{"formula": "MgCu5(10-10) surface", "sg": "R32", "case": "6.5 Å thick layer", "xc": "DFT (PBEsol)", "work function φ [eV]": 4.0}
{"formula": "Y2Pt2Pd4B", "sg": "I4/mmm", "case": "substitutional titanium impurity at the yttrium site (Ti(Y)), x_Ti = 12.5%", "xc": "hybrid DFT (HSE06)", "density of states N(E) averaged over approximately E_F ± 0.4 eV [states/eV per atom]": 0.366}
{"formula": "Ti2FeIr2PdGa2", "sg": "P-4m2", "xc": "hybrid DFT (HSE06)", "computed band-gap energy [eV]": 0.0}
{"formula": "MgIr2In", "sg": "Fm-3m", "xc": "hybrid DFT (HSE06)", "remark": "doubtful: it includes the strain energy of another functional's geometry", "heat of formation [eV per atom]": -0.4}
{"formula": "In3NSb2", "sg": "I-4m2", "case": "substitutional tin impurity at the indium site (Sn(In)) (next to 4 Sb), substituted fraction x = 1/15", "xc": "DFT (r2SCAN)", "density of states N(E) averaged over approximately E_F ± 0.4 eV [states/eV per atom]": 0.188}
{"formula": "Ca2Mg10AlIn2Ga", "sg": "C2", "xc": "DFT (r2SCAN)", "heat of formation [eV per atom]": -0.2}
{"formula": "SrPtZn", "case": "(10-10)-oriented slab, ca. 12 Å thick, in the ordered crystal's own setting, outermost Sr sites occupied by Ca", "xc": "DFT (PBEsol)", "mean NN distance [Å]": 2.753, "out-of-plane distance between the outermost atoms [Å]": 11.15, "substituent–host NN distance in the slab [Å]": 2.870}
{"formula": "Mg3Pt7", "sg": "C2/m", "xc": "SevenNet-0 (machine-learned potential)", "heat of formation [eV per atom]": -0.6}
{"formula": "Hf2VN3", "sg": "P-3m1", "case": "Ti substituting for V, 1 in 4", "xc": "HSE12s", "remark": "doubtful", "density of states N(E) averaged over approximately E_F ± 0.4 eV [states/eV per atom]": 0.276}
{"formula": "FeCo2Pt", "case": "(100)-oriented slab, thickness t ≈ 7 Å", "xc": "DFT (PBEsol)", "work function φ [eV]": 4.9}
{"formula": "Hf3NbCN2(010) surface", "sg": "Imm2", "case": "9.0 Å thick layer", "xc": "hybrid DFT (HSE06)", "computed band-gap energy [eV]": 0.0}
{"formula": "Gd3Ag3Si2Ge", "sg": "P-62m", "xc": "hybrid DFT (HSE06)", "computed band-gap energy [eV]": 0.0}